AsB5PSb3 [No. 160], -0.75% equibiaxial strain in (10-10) by HSE (remark: without LO-TO splitting) => highest phonon wavenumber at q = 0 (without LO–TO splitting) 786 cm^-1
Cl6HgPdTl2 [No. 12] by PET-MAD-S 1.6 (machine-learned potential) (remark: without LO-TO splitting) => highest phonon wavenumber at q = 0 (without LO–TO splitting) 358 cm^-1
Al2Sc [No. 191] by HSE03 (remark: without LO-TO splitting) => highest phonon wavenumber at q = 0 (without LO–TO splitting) 369 cm^-1
ZrTiV2Si2 [P4mm], on the lattice of ZrTiTa2Si2 by r²SCAN (remark: without LO-TO splitting) => highest phonon wavenumber at q = 0 (without LO–TO splitting) 346 cm^-1
C2SSeTi4 [No. 187] by GGA-PBEsol (remark: without LO-TO splitting) => highest phonon wavenumber at q = 0 (without LO–TO splitting) 619 cm^-1
Cu10GeSn [No. 12] by GGA-PBEsol (remark: without LO-TO splitting) => highest phonon wavenumber at q = 0 (without LO–TO splitting) 244 cm^-1
CaGeIr2Si [No. 107], +1% equibiaxial strain in (100) by HSE (remark: without LO-TO splitting) => highest phonon wavenumber at q = 0 (without LO–TO splitting) 399 cm^-1
β-wolfram, ε_biax = +1.5% in the (001) plane, all other strains zero by GGA-PBEsol (remark: without LO-TO splitting) => highest phonon wavenumber at q = 0 (without LO–TO splitting) 245 cm^-1
Cd3Mg2STe4 [R3m] by GGA-PBEsol (remark: without LO-TO splitting) => highest phonon wavenumber at q = 0 (without LO–TO splitting) 354 cm^-1
AuLiO2Sc2Te2 [No. 115] by MACE-MPA-0 (machine-learned potential) (remark: without LO-TO splitting) => highest phonon wavenumber at q = 0 (without LO–TO splitting) 484 cm^-1
gallium orthoniobate [No. 82] by GGA-PBEsol (remark: without LO-TO splitting) => highest phonon wavenumber at q = 0 (without LO–TO splitting) 1014 cm^-1
CuSnY [No. 186] by LDA (remark: without LO-TO splitting) => highest phonon wavenumber at q = 0 (without LO–TO splitting) 202 cm^-1
Heusler GeMnPd2 [No. 225] by HSE (remark: without LO-TO splitting) => highest phonon wavenumber at q = 0 (without LO–TO splitting) 205 cm^-1
Cu2Pd [No. 12], [100] axis strained uniaxially by +1.2% by r²SCAN (remark: without LO-TO splitting) => highest phonon wavenumber at q = 0 (without LO–TO splitting) 240 cm^-1
CuPd2Sn4 [No. 166] by HSE (remark: without LO-TO splitting) => highest phonon wavenumber at q = 0 (without LO–TO splitting) 210 cm^-1
MgS2Sn [No. 186] by rVV10 (remark: without LO-TO splitting) => highest phonon wavenumber at q = 0 (without LO–TO splitting) 365 cm^-1
GeO6Sc2Zn [No. 164] by MACE-MPA-0+D3(BJ) (machine-learned potential) (remark: without LO-TO splitting) => highest phonon wavenumber at q = 0 (without LO–TO splitting) 703 cm^-1
silver metaborate [No. 12] by HSE (remark: without LO-TO splitting) => highest phonon wavenumber at q = 0 (without LO–TO splitting) 1255 cm^-1
Cd6S3Se2Te [No. 12] by PET-MAD-S 1.6 (machine-learned potential) (remark: without LO-TO splitting) => highest phonon wavenumber at q = 0 (without LO–TO splitting) 231 cm^-1
AlCaGaPo4 [No. 23] by HSE (remark: without LO-TO splitting) => highest phonon wavenumber at q = 0 (without LO–TO splitting) 293 cm^-1
Se3Te2Zn5 [No. 160] by Stillinger-Weber (force field) (remark: without LO-TO splitting) => highest phonon wavenumber at q = 0 (without LO–TO splitting) 321 cm^-1
Ta2Zr3 [No. 69], at the lattice parameters of Ta2Nb3 by HSE (remark: without LO-TO splitting) => highest phonon wavenumber at q = 0 (without LO–TO splitting) 182 cm^-1
HfSe3TeV [No. 156], at the lattice parameters of HfSnSe3Te by rVV10 (remark: without LO-TO splitting) => highest phonon wavenumber at q = 0 (without LO–TO splitting) 190 cm^-1
InLu2O6Sn3 [No. 12], ε_biax = -3% in the (010) plane, all other strains zero by r²SCAN (remark: without LO-TO splitting) => highest phonon wavenumber at q = 0 (without LO–TO splitting) 618 cm^-1
Hf3NTa [No. 221] by MACE-MPA-0 (machine-learned potential) (remark: without LO-TO splitting) => highest phonon wavenumber at q = 0 (without LO–TO splitting) 482 cm^-1
AlGaHfTi [No. 47] by MACE-MPA-0 (machine-learned potential) (remark: without LO-TO splitting) => highest phonon wavenumber at q = 0 (without LO–TO splitting) 274 cm^-1
CuW2 [No. 69] by LDA (remark: without LO-TO splitting) => highest phonon wavenumber at q = 0 (without LO–TO splitting) 234 cm^-1
Sr2CuSn3 [Cm] by GGA-PBEsol (remark: without LO-TO splitting) => highest phonon wavenumber at q = 0 (without LO–TO splitting) 174 cm^-1
Mg2PbSe4Sn [No. 10] by r²SCAN (remark: without LO-TO splitting) => highest phonon wavenumber at q = 0 (without LO–TO splitting) 226 cm^-1
Mg6NiPd4Pt [No. 139], [001] axis strained uniaxially by -0.8% by r²SCAN (remark: without LO-TO splitting) => highest phonon wavenumber at q = 0 (without LO–TO splitting) 327 cm^-1
Ge5Si3 [No. 160], [11-20] axis strained uniaxially by +1.2% by GGA-PBEsol (remark: without LO-TO splitting) => highest phonon wavenumber at q = 0 (without LO–TO splitting) 400 cm^-1
ZrW2S5Se [Cm], at 6 GPa by rVV10 (remark: without LO-TO splitting) => highest phonon wavenumber at q = 0 (without LO–TO splitting) 420 cm^-1